First-principles data

Formula, Space group, Case, Method, Result
Ag2SiSe3, P21/c, -1.2% uniaxial strain along [010], r2SCAN, total energy per atom referenced to zero strain 0.439 meV/atom; tension-positive uniaxial stress -0.486 GPa
baddeleyite-type TaNO, -, (001) in-plane biaxial strain of +1%, vdW-DF2, total energy per atom referenced to zero strain 3.276 meV/atom; average in-plane stress (tensile positive) 4.582 GPa